compound  space group  method  calculated band gap [eV]  lab value
Hf$_{5}$Te$_{4}$  I4/m  DFT (r2SCAN)  0.00  -
potassium tetrathioantimonate (K$_{3}$SbS$_{4}$)  I-43m  G0W0 with spin-orbit coupling  4.23  -
rock salt lanthanum mononitride  Fm-3m  r2SCAN+rVV10  0.12  -
BiPa$_{2}$SbO$_{8}$  I-4m2  hybrid DFT (HSE06)  2.74  -
palladium(II) metaarsenate (PdAs$_{2}$O$_{6}$)  P-31m  DFT (r2SCAN)  1.91  -
KNa$_{2}$BN$_{2}$  I4/mmm  DD-RSH-CAM  4.58  -
Na5(CN2)2(N3)  I4/mmm  DD-r2SCANH  5.88  -
NiHfS$_{2}$  R3m  hybrid DFT (HSE06)  0.22  -
Rb2Au3TlSb2  R-3m  hybrid DFT (HSE06)  0.70  -
Li$_{2}$MgTiO$_{4}$  I-4  DD-r2SCANH  8.56  -
Na$_{2}$TlBi  Fm-3m  hybrid DFT (HSE06)  0.34  -
lithamide (LiNH$_{2}$)  I-4  hybrid DFT (HSE06)  5.04  -
lithium tungsten oxide (Li$_{2}$WO$_{4}$)  P2$_{1}$2$_{1}$2$_{1}$  hybrid DFT (HSE06)  4.04  Li2WO4 (R-3): optical gap = 3.5 eV (indirect-transition Tauc fit, Kubelka-Munk Tauc plot)
ordered SrIn$_{2.5}$Al$_{0.5}$  P4/mmm  DFT (r2SCAN)  0.00  -
Hg$_{2}$P$_{2}$Se$_{6}$  P-1  hybrid DFT (HSE06)  1.63  -
SrPbBr2F2  P4mm  hybrid DFT (HSE06)  4.32  -